{"compound": "amorphous In-Zn mixed oxide with a molar In-to-Zn ratio of 1:3", "system": "O atom (bonded to 2 In and 1 Zn; 2.14 Å from the defect) at an O vacancy (charge +2; the missing O was bonded to 1 In and 3 Zn; nearest metals Zn at 2.3 Å, Zn at 2.3 Å, Zn at 2.5 Å, In at 2.5 Å and Zn at 3.1 Å)", "method": "r2SCAN", "remark": "not checked against measurements; a learned potential made the glass; includes a lasting rearrangement of the glass; without the cell's charged background, about 0.2 eV higher per unit of positive charge; with the core hole its sign may differ", "ΔE_B(O 1s, initial state) with respect to the pristine-film O average [eV]": -0.40, "initial-state ΔBE(O 1s) vs. the same atom without the defect [eV]": 0.06}
{"compound": "NbC", "space_group": "Fm3̄m, no. 225", "system": "bismuth diffusion by exchange with a vacancy, occupying the C lattice site, associated with a missing C atom", "method": "PBEsol on r2SCAN geometries", "remark": "not checked against measurements; the ideal crystal is unstable in this method", "vacancy–solute binding energy, positive for attraction [eV]": 0.05}
{"compound": "[Cr(C₂H₃N₃)₂(H₂O)₄]3+ cation in aqueous media", "system": "octahedral, quartet, ligand bound by 2 ring N, protonated at ring N ×2; ligand, in any protonation state: 1,2,4-triazole", "method": "ωB97M-V/SMD//B3LYP-D4 with no outer waters", "Cr partial atomic charge (IAO) [e]": 1.53, "mean intrinsic atomic orbital charge per 1,2,4-triazole ligand [e]": 0.35, "⟨q_IAO⟩ of the H₂O ligands [e]": 0.19, "partial charge on the most positive H atom from intrinsic atomic orbital analysis [e]": 0.452, "unpaired spin population on the Cr atom": 2.99}
{"compound": "3C polytype of SiC (F-43m) with zinc substituting for 3.12% of the carbon at a dopant density of 1.5×10²¹ cm⁻³", "system": "without spin-orbit coupling, periodic arrangement of neutral dopant atoms, undoped bulk r2SCAN cell dimensions", "method": "r2SCAN", "remark": "not checked against measurements; one dopant per cell can't show mixed charge states", "free-carrier-to-dopant ratio n_free/N_dop (carriers in host bands)": 0.00}
{"compound": "perovskite BaTiO3 with 1 Ca for Ba and 1 Hf for Ti in 8 formula units", "system": "one quasi-random cell, stress-free, space group R3m, pseudocubic axes a ≤ b ≤ c", "method": "r2SCAN+rVV10", "remark": "not checked against measurements; the cell is polar, so this may be a frozen ferroelectric's response; includes local shifts around the defects", "polarization estimated from nominal ionic charges [μC cm⁻²]": 22.9}
{"compound": "C-type Y₂O₃", "system": "N_O-V_O, charge 0, spin 1/2, about C1 symmetry, nucleus: Y with 5 O at 2.22 to 2.30 Å, with the most spin", "method": "HSE06", "remark": "hardly checked against measurements for such a metal; the orbital term is left out, and may be large; the isotropic part lacks core polarization", "smallest-magnitude principal component of A(⁸⁹Y) [MHz]": -64.4, "⁸⁹Y hyperfine A-tensor eigenvalue of second-largest magnitude [MHz]": -65.6, "⁸⁹Y HFC principal value (largest in magnitude) [MHz]": -84.7}
{"compound": "non-crystalline Zr₂Al₂O₇", "system": "one Ne atom, at one cell's bottleneck, in a ring of 3 Al, 2 Zr and 5 O atoms, centred 1.2 Å from the nearest atom of the undisturbed glass, closest contact Ne to O 2.11 Å", "method": "r2SCAN+rVV10", "remark": "not checked against measurements; a learned potential made the glass; bonds of the glass change; counted from a lower form of the glass", "overall permeation barrier along the optimal minimum-energy path (MEP) through the glass, referenced to the isolated gas species [eV]": 2.84, "migration energy E_m (deepest site to the peak of the lowest-barrier path across the glass) [eV]": 2.60, "change in the permeation barrier due to zero-point motion [eV]": 0.05}
{"compound": "charge-compensated Sc-doped tetragonal ZrO₂ (P42/nmc) with Sc on 12.5% of cation sites and vacancies on 3.12% of O sites", "system": "0% biaxial strain relative to the polar phase's (001) plane, lowest-energy orientation for this phase, one Zr₂₈Sc₄O₆₂ SQS cell", "method": "LDA", "remark": "not checked against measurements", "pseudocubic lattice parameter, shortest axis [Å]": 5.012, "intermediate edge length of the pseudocubic cell [Å]": 5.025, "largest pseudocubic lattice parameter [Å]": 5.148}
{"compound": "diamond cubic Si", "space_group": "Fd3̄m, no. 227", "system": "Ga_Si-Crᵢ, charge 0, spin 5/2, about C3v symmetry, nucleus: Cr with 9 Si at 2.50 to 2.76 Å and 1 Ga at 2.51 Å, part of the defect and with the most spin", "method": "r2SCAN on HSE06 geometries", "∫(ρ↑ − ρ↓) dV over the atom's Voronoi cell [electrons]": 3.739}
{"compound": "H-covered Ru(101̄0) at a coverage of 1.1 H atoms/nm², starting from the clean surface", "system": "reaction H(g) → H(surface), A = 0.92 nm² per surface cell", "method": "r2SCAN+rVV10", "remark": "this method missed its lab check; r2SCAN+rVV10's magnetism here may be an artefact", "mean reaction energy between zero coverage and this coverage [eV]": -2.96}
{"compound": "Ce-doped polar orthorhombic ZrO₂ (Pca2₁) with Ce on 12.5% of cation sites", "system": "(001) film, +2% biaxial strain, Zr₂₈Ce₄O₆₄ SQS cell, homogeneous polarization switching via Pbcm with O crossing the cation planes", "method": "LDA", "remark": "not checked against measurements", "energy barrier for polarization reversal [meV per formula unit]": 128.8, "relative energy of the reversed state (initial state = 0, dopants not redistributed) [meV per formula unit]": -0.3, "c-axis spontaneous polarization, half the polarization change on switching [μC cm⁻²]": 71.7}
{"compound": "hydroxylated (0001) surface of hexagonal La₂O₃ with 10.0 OH groups per nm²", "system": "surface O atom (bonded to H and La, and to Al of the adsorbate; 0.2 Å above the adsorbate-free surface's top heavy atom) beside the adsorbed product of the step O-H* + O-AlMe2* → (O)2AlMe* + CH4 (earlier: AlMe3 monomer binds at O-H and loses Me as CH4), areal coverage of 0.83 per square nanometer", "method": "PBEsol ΔSCF on r2SCAN+rVV10 geometries", "remark": "its lab check passed, but had no case like this; one of several forms of this termination; the surface is metastable, as it has a lower form; the substrate's O line converged slowly; the product may have lower forms; a little less sure, as it converged slowly", "O 1s core-level shift with respect to the substrate line [eV]": 3.01}
{"compound": "pristine β-Ga₂O₃(010)", "system": "ligand transfer O* + CCl4 → O-CCl3* + Cl*, which hands Cl to a top Ga atom (originally bonded to 3 O), A = 1.37 nm² per surface cell", "method": "rev-vdW-DF2//r2SCAN+rVV10", "remark": "not checked against measurements; includes a rearrangement of the surface; the surface is metastable, as it has a lower form", "energy of the product relative to the separated reactants [eV]": -2.71}
{"compound": "4H-SiC", "system": "Be_Si-N_C, 4H polytype, charge 0, spin 1/2, on the hexagonal site of C and the hexagonal site of Si, about Cs symmetry, nucleus: C with 3 Si at 1.86 Å, with the most spin", "method": "DD-PBE0 on HSE06 geometries", "¹³C Fermi contact term a [MHz]": 53.1, "b(¹³C) (where A∥ = a + 2b) [MHz]": 44.2, "∫(ρ↑ − ρ↓) dV over the atom's Voronoi cell [electrons]": 0.474}
{"compound": "the reaction cyclo[C(O)CH2CH2CCHCH2CH2CH]* → cyclo[C(O)CCH2CH2CHCCH2CH2]* + H* on Pt(111)", "method": "harmonic transition-state theory on RPBE//rev-vdW-DF2", "log10 k_f(200 °C) in s⁻¹": 6.9, "log10 k_f(300 °C) in s⁻¹": 8.0, "log10 k_f(400 °C) in s⁻¹": 8.7, "log10 of the reverse reaction rate per site in s⁻¹ at unit coverages and 300 °C": 7.5}
{"compound": "Co", "space_group": "P6₃/mmc, no. 194", "system": "isolated [21̄1̄0] nanowire with a diameter of 1.52 nm, made, 43 atoms per unit cell", "method": "r2SCAN on rescaled PBEsol geometries", "remark": "a lower magnetic state may have been missed", "maximum magnetic moment per atomic site [μB]": 1.99, "minimum atomic magnetic moment m_min (negative when opposite to the largest moment) [μB]": 1.78, "sum of local magnetic moments per 43-atom cell [μB]": 79.94}